Simulation summary

intermetallic LaCu2Ga3 in #191 by r2SCAN meta-GGA => states at the Fermi level per eV per atom of its element (La 5d) 0.55, states at the Fermi level per eV per atom of its element (La 4f) 0.089, states at the Fermi level per eV per atom of its element (Cu 3d) 0.082, states at the Fermi level per eV per atom of its element (Ga 4s) 0.066, states at the Fermi level per eV per atom of its element (Ga 4p) 0.20
LaZrNi2P2 (lanthanum zirconium nickel phosphide) in #164 by r2SCAN meta-GGA => states at the Fermi level per eV per atom of its element (La 5d) 1.13, states at the Fermi level per eV per atom of its element (La 4f) 0.079, states at the Fermi level per eV per atom of its element (Zr 4d) 1.12, states at the Fermi level per eV per atom of its element (Ni 3d) 0.41, states at the Fermi level per eV per atom of its element (P 3p) 0.14
intermetallic ScZr2In in #123 by r2SCAN meta-GGA => states at the Fermi level per eV per atom of its element (Sc 3d) 0.82, states at the Fermi level per eV per atom of its element (Zr 4d) 1.10, states at the Fermi level per eV per atom of its element (In 5s) 0.006, states at the Fermi level per eV per atom of its element (In 5p) 0.15
intermetallic Ta3RhIr2 in #123 by r2SCAN meta-GGA => states at the Fermi level per eV per atom of its element (Ta 5d) 0.86, states at the Fermi level per eV per atom of its element (Rh 4d) 0.37, states at the Fermi level per eV per atom of its element (Ir 5d) 0.36
VMnB in P-62m by r2SCAN meta-GGA => states at the Fermi level per eV per atom of its element (V 3d) 0.26, states at the Fermi level per eV per atom of its element (Mn 3d) 0.50, states at the Fermi level per eV per atom of its element (B 2p) 0.058
intermetallic Ti2NbZn6 in #191 by r2SCAN meta-GGA => states at the Fermi level per eV per atom of its element (Ti 3d) 1.52, states at the Fermi level per eV per atom of its element (Nb 4d) 0.97, states at the Fermi level per eV per atom of its element (Zn 3d) 0.020
CuAu2 in C2/m by r2SCAN meta-GGA => states at the Fermi level per eV per atom of its element (Cu 3d) 0.096, states at the Fermi level per eV per atom of its element (Au 5d) 0.081
intermetallic Ba6Ag5Bi in #71 by r2SCAN meta-GGA => states at the Fermi level per eV per atom of its element (Ba 5d) 1.02, states at the Fermi level per eV per atom of its element (Ag 4d) 0.028, states at the Fermi level per eV per atom of its element (Bi 6s) 0.023, states at the Fermi level per eV per atom of its element (Bi 6p) 0.28
intermetallic YPt3Cu2 in #191 by r2SCAN meta-GGA => states at the Fermi level per eV per atom of its element (Y 4d) 0.51, states at the Fermi level per eV per atom of its element (Pt 5d) 0.39, states at the Fermi level per eV per atom of its element (Cu 3d) 0.13
Mg3Ag5 in Cmmm by r2SCAN meta-GGA => states at the Fermi level per eV per atom of its element (Ag 4d) 0.031
MgTiZn2 in Fm-3m by r2SCAN meta-GGA => states at the Fermi level per eV per atom of its element (Ti 3d) 1.20, states at the Fermi level per eV per atom of its element (Zn 3d) 0.011
Cr2(PO4)3 in R-3c by r2SCAN+U => states at the Fermi level per eV per atom of its element (Cr 3d) 0.94, states at the Fermi level per eV per atom of its element (P 3p) 0.015, states at the Fermi level per eV per atom of its element (O 2p) 0.31